Simulation summary

fluorinated ZnO(0001) (wurtzite, starting from 5.6 bridging F/nm², 1.8 O/nm² removed, 2 F added per removed O), surface unit cell of 1.08 nm² by r2SCAN+rVV10 (remark: a rebuilt layer, which a real surface needn't reach; from a provisional projection; the polar slab has an unscreened field) -> mean F-Zn ICOHP (added F bonded to 3 Zn) -1.15 eV, mean F-Zn bond order ICOBI (added F bonded to 3 Zn) 0.13